Computed values

1. corundum (Al2O3), (C_{O}–N_{O}) defect complex, charge +1, spin 1, about C1 symmetry, nucleus: Al with 5 O at 1.86 to 1.98 Å and 1 N at 1.96 Å, 2.76 Å from the atom with the most spin: DD-PBE0 on HSE06 geometries (remark: the ground state is unsure) quadrupole coupling eQVzz/h of ²⁷Al 3.36 MHz, net spin on the atom (in its Voronoi cell) 0.027 electrons